Crystal; Space group; System; Theory; Remark; Result
HfTaNb4N6; Pm, No. 6; -1.2% uniaxial strain along [010]; GGA-PBEsol; doubtful: it relaxed to a cell whose proportions differ from the given one's by over 8%; "electronic density of states near the Fermi level (within about 0.4 eV) 0.278 states/eV per atom; elastic strain energy 2.606 meV atom⁻¹; σ_uniaxial (tensile > 0) -6.694 GPa"
Ti3Co2Ni2Si5; Pmm2, No. 25; +2% biaxial strain in the (001) plane; GGA-PBE; -; "electronic density of states near the Fermi level (within about 0.4 eV) 0.442 states/eV per atom; elastic strain energy 8.764 meV atom⁻¹; average in-plane stress (σxx + σyy)/2 (tensile > 0) 4.772 GPa"
LuBa2Cu3O6; P4/mmm, No. 123; +2.4% uniaxial strain along [001]; SCAN; doubtful; electronic density of states near the Fermi level (within about 0.4 eV) 0.227 states/eV per atom
Mn3NiN (manganese nickel nitride); P-4m2, No. 115; +2.4% biaxial strain in the (001) plane; AM05; -; "electronic density of states near the Fermi level (within about 0.4 eV) 0.896 states/eV per atom; maximum local spin moment 2.530 μB"
MgNiCo4O8; F-43m, No. 216; -; GGA-PBEsol; doubtful; "electronic density of states near the Fermi level (within about 0.4 eV) 0.458 states/eV per atom; spin polarization near the Fermi level -59.68 %"
V2WN3; P-62c, No. 190; -; rev-vdW-DF2; doubtful; electronic density of states near the Fermi level (within about 0.4 eV) 0.372 states/eV per atom
IrNi; R-3m, No. 166; -; GGA-PBEsol; -; electronic density of states near the Fermi level (within about 0.4 eV) 1.471 states/eV per atom
ScB2P3; Cmcm, No. 63; -; GGA-PBEsol; doubtful; electronic density of states near the Fermi level (within about 0.4 eV) 0.431 states/eV per atom
Sn (tin); Pmmn, No. 59; -; WC; -; electronic density of states near the Fermi level (within about 0.4 eV) 0.550 states/eV per atom
NbWMo2S8; Pmm2, No. 25; -3% biaxial strain in the (010) plane, other dimensions held; r²SCAN; -; electronic density of states near the Fermi level (within about 0.4 eV) 0.222 states/eV per atom
Ti3Nb3Al2C4; P3m1, No. 156; -; GGA-PBEsol; -; electronic density of states near the Fermi level (within about 0.4 eV) 0.323 states/eV per atom
Hf2ZrNbO8; Amm2; -; LDA; doubtful; electronic density of states near the Fermi level (within about 0.4 eV) 0.314 states/eV per atom
In5Bi3; I4/mcm; -2% uniaxial strain along [110]; LDA; -; "electronic density of states near the Fermi level (within about 0.4 eV) 0.487 states/eV per atom; σ_uniaxial (tensile > 0) -0.843 GPa"
In; R-3m; -; PBE+SOC; doubtful; electronic density of states near the Fermi level (within about 0.4 eV) 0.459 states/eV per atom
W2Mo2BP; P21, No. 4; -; optB88-vdW; -; electronic density of states near the Fermi level (within about 0.4 eV) 0.552 states/eV per atom
HfTaNbZrO8; Cmm2, No. 35; +2% uniaxial strain along [100]; r²SCAN; doubtful; electronic density of states near the Fermi level (within about 0.4 eV) 0.485 states/eV per atom
Nb3Ni2Al7; Fmmm, No. 69; -; GGA-PBEsol; -; electronic density of states near the Fermi level (within about 0.4 eV) 0.912 states/eV per atom
WTi3O8; Cmmm, No. 65; -; GGA-PBE; doubtful; "electronic density of states near the Fermi level (within about 0.4 eV) 0.498 states/eV per atom; spin polarization near the Fermi level 17.05 %"
Co9PtNi2; P4/mmm; +4.5% biaxial strain in the (001) plane; LDA; -; "electronic density of states near the Fermi level (within about 0.4 eV) 1.220 states/eV per atom; spin polarization near the Fermi level -63.04 %; maximum local spin moment 1.710 μB"
RhAl5; R-3c, No. 167; -; GGA-PBE; -; electronic density of states near the Fermi level (within about 0.4 eV) 0.436 states/eV per atom
Sc4Ir7Co; C2/m, No. 12; +2.4% uniaxial strain along [001], other dimensions held; r²SCAN; -; electronic density of states near the Fermi level (within about 0.4 eV) 0.808 states/eV per atom
VO2 (vanadium dioxide); I4/m, No. 87; no spin; GGA-PBE; doubtful: the average over energy may be far from the value at the Fermi level itself, and can even change the other way; electronic density of states near the Fermi level (within about 0.4 eV) 0.957 states/eV per atom
Lu2ScGa9; P-3m1, No. 164; -; PW91; -; electronic density of states near the Fermi level (within about 0.4 eV) 0.371 states/eV per atom
K2W3O9; P-3m1, No. 164; -1% uniaxial strain along [11-20]; GGA-PBE; -; electronic density of states near the Fermi level (within about 0.4 eV) 0.164 states/eV per atom